Ca$_2$YMoO$_6$ (C2/m, monoclinic) by r²SCAN+U → modulus of rigidity 67.9 GPa, tensile modulus 177 GPa, Poisson's ratio 0.30, ρ 4.56 g/cc, K 149 GPa, universal anisotropy 0.57
BaAgZnAs$_2$ (I$\bar{4}$m2, tetragonal) by DFT (r2SCAN) → modulus of rigidity 18.5 GPa, tensile modulus 49.8 GPa, Poisson's ratio 0.35, ρ 6.54 g/cc, K 52.8 GPa, universal anisotropy 0.99
SrYNi$_2$P$_2$ (P$\bar{3}$m1, trigonal) by DFT (r2SCAN) → modulus of rigidity 55.5 GPa, tensile modulus 142 GPa, Poisson's ratio 0.27, ρ 5.39 g/cc, K 103 GPa, universal anisotropy 0.12
CaCo2Si3 (Cmcm) by DFT (r2SCAN) → modulus of rigidity 77.4 GPa, tensile modulus 197 GPa, Poisson's ratio 0.27, ρ 4.72 g/cc, K 143 GPa, universal anisotropy 0.28
CaCo(SeO$_4$)$_2$ (R$\bar{3}$, rhombohedral) by r²SCAN+U → modulus of rigidity 30.0 GPa, tensile modulus 78.3 GPa, Poisson's ratio 0.30, ρ 4.37 g/cc, K 65.0 GPa, universal anisotropy 0.54
HoNiGa (Pnma) by DFT (r2SCAN) → modulus of rigidity 29.3 GPa, tensile modulus 80.1 GPa, Poisson's ratio 0.37, ρ 9.34 g/cc, K 101 GPa, universal anisotropy 1.5
Sr$_5$Pd$_2$Sn (I4/mcm, tetragonal) by DFT (r2SCAN) → modulus of rigidity 14.8 GPa, tensile modulus 38.3 GPa, Poisson's ratio 0.30, ρ 4.79 g/cc, K 31.3 GPa, universal anisotropy 0.27
Ca$_3$Rh$_2$Ga$_3$ (Pnma, orthorhombic) by DFT (r2SCAN) → modulus of rigidity 23.0 GPa, tensile modulus 61.8 GPa, Poisson's ratio 0.34, ρ 5.11 g/cc, K 63.5 GPa, universal anisotropy 0.35
Ca$_2$GaGe$_2$ (P4/mbm, tetragonal) by DFT (r2SCAN) → modulus of rigidity 35.0 GPa, tensile modulus 85.8 GPa, Poisson's ratio 0.23, ρ 4.36 g/cc, K 52.1 GPa, universal anisotropy 1.5
La$_3$FeAg (C2/m, monoclinic) by DFT (r2SCAN) → modulus of rigidity 14.4 GPa, tensile modulus 37.8 GPa, Poisson's ratio 0.31, ρ 6.54 g/cc, K 33.3 GPa, universal anisotropy 0.17
LaFe$_2$Si (R$\bar{3}$m, rhombohedral) by DFT (r2SCAN) → modulus of rigidity 40.9 GPa, tensile modulus 107 GPa, Poisson's ratio 0.31, ρ 6.13 g/cc, K 91.7 GPa, universal anisotropy 3.0
YBe$_{13}$ (Fm$\bar{3}$c, cubic) by DFT (r2SCAN) → modulus of rigidity 132 GPa, tensile modulus 285 GPa, Poisson's ratio 0.08, ρ 2.59 g/cc, K 113 GPa, universal anisotropy 0.03; vs experimental value: density 2.55 g/cm³ (X-ray density)
Y$_3$NiIn$_2$Ga$_3$ (P$\bar{6}$2m, hexagonal) by DFT (r2SCAN) → modulus of rigidity 42.5 GPa, tensile modulus 107 GPa, Poisson's ratio 0.26, ρ 6.66 g/cc, K 74.7 GPa, universal anisotropy 1.2
Zr3NbMn8 (Cm) by DFT (r2SCAN) → modulus of rigidity 80.0 GPa, tensile modulus 181 GPa, Poisson's ratio 0.13, ρ 6.92 g/cc, K 81.6 GPa, universal anisotropy 0.07
Y$_5$Ir$_2$O$_{12}$ (C2/m, monoclinic) by DFT (r2SCAN) → modulus of rigidity 69.8 GPa, tensile modulus 183 GPa, Poisson's ratio 0.31, ρ 6.74 g/cc, K 163 GPa, universal anisotropy 0.25
Ti6RhPd5 (Immm) by DFT (r2SCAN) → modulus of rigidity 63.3 GPa, tensile modulus 169 GPa, Poisson's ratio 0.34, ρ 8.33 g/cc, K 170 GPa, universal anisotropy 1.1
Cu$_2$AsPO$_7$ (Cm, monoclinic) by DFT (r2SCAN) → modulus of rigidity 46.5 GPa, tensile modulus 120 GPa, Poisson's ratio 0.29, ρ 4.49 g/cc, K 78.2 GPa, universal anisotropy 2.4
Ca$_5$Si$_2$N$_6$ (C2/m, monoclinic) by DFT (r2SCAN) → modulus of rigidity 51.5 GPa, tensile modulus 133 GPa, Poisson's ratio 0.29, ρ 3.08 g/cc, K 103 GPa, universal anisotropy 0.68
Hf$_3$Ni$_4$As$_4$ (I$\bar{4}$2m, tetragonal) by DFT (r2SCAN) → modulus of rigidity 71.4 GPa, tensile modulus 182 GPa, Poisson's ratio 0.27, ρ 9.43 g/cc, K 135 GPa, universal anisotropy 0.02
V$_4$MnRu$_5$ (P4/mmm, tetragonal) by DFT (r2SCAN) → modulus of rigidity 106 GPa, tensile modulus 276 GPa, Poisson's ratio 0.30, ρ 9.40 g/cc, K 233 GPa, universal anisotropy 0.04
In4AsP3 (Amm2) by r²SCAN+rVV10 → modulus of rigidity 32.5 GPa, tensile modulus 84.0 GPa, Poisson's ratio 0.29, ρ 4.98 g/cc, K 67.9 GPa, universal anisotropy 0.69
LaY$_4$Pd$_5$ (P4/mmm, tetragonal) by DFT (r2SCAN) → modulus of rigidity 28.4 GPa, tensile modulus 77.3 GPa, Poisson's ratio 0.36, ρ 7.75 g/cc, K 92.0 GPa, universal anisotropy 0.24
LaSn2 (Cmcm) by DFT (r2SCAN) → modulus of rigidity 25.9 GPa, tensile modulus 66.3 GPa, Poisson's ratio 0.28, ρ 6.88 g/cc, K 44.9 GPa, universal anisotropy 3.0
FeGeF$_4$ (C2/c, monoclinic) by r²SCAN+U+rVV10 → modulus of rigidity 12.4 GPa, tensile modulus 32.2 GPa, Poisson's ratio 0.30, ρ 4.08 g/cc, K 16.1 GPa, universal anisotropy 25
AuTeBr$_8$ (P$\bar{1}$, triclinic) by r²SCAN+rVV10 → modulus of rigidity 5.7 GPa, tensile modulus 14.8 GPa, Poisson's ratio 0.30, ρ 4.92 g/cc, K 12.3 GPa, universal anisotropy 1.1
Ba$_4$Bi$_5$As$_2$ (P2/m, monoclinic) by r²SCAN+rVV10 → modulus of rigidity 12.5 GPa, tensile modulus 33.8 GPa, Poisson's ratio 0.36, ρ 7.48 g/cc, K 39.3 GPa, universal anisotropy 3.1
strontium ye'elimite (Sr$_4$Al$_6$O$_{12}$(SO$_4$)) (I$\bar{4}$3m, cubic) by DFT (r2SCAN) → modulus of rigidity 44.8 GPa, tensile modulus 115 GPa, Poisson's ratio 0.29, ρ 3.11 g/cc, K 91.2 GPa, universal anisotropy 0.52
La$_6$AlSb$_2$ (P$\bar{6}$2m, hexagonal) by r²SCAN+rVV10 → modulus of rigidity 24.7 GPa, tensile modulus 63.1 GPa, Poisson's ratio 0.28, ρ 6.11 g/cc, K 47.1 GPa, universal anisotropy 0.12
Ba$_2$Mg$_2$B$_2$TeO$_{10}$ (Cmce, orthorhombic) by DFT (r2SCAN) → modulus of rigidity 45.4 GPa, tensile modulus 120 GPa, Poisson's ratio 0.32, ρ 5.04 g/cc, K 108 GPa, universal anisotropy 2.6
CuAl$_3$Se$_5$ (P1, triclinic) by DFT (r2SCAN) → modulus of rigidity 27.6 GPa, tensile modulus 68.8 GPa, Poisson's ratio 0.25, ρ 4.25 g/cc, K 45.5 GPa, universal anisotropy 0.82
CsK3ZnSb2 (P63/mmc) by r²SCAN+rVV10 → modulus of rigidity 6.0 GPa, tensile modulus 16.0 GPa, Poisson's ratio 0.32, ρ 3.29 g/cc, K 14.9 GPa, universal anisotropy 2.1
Ba5LaTe6 (C2/m) by r²SCAN+rVV10 → modulus of rigidity 20.4 GPa, tensile modulus 51.5 GPa, Poisson's ratio 0.26, ρ 5.37 g/cc, K 36.3 GPa, universal anisotropy 2.0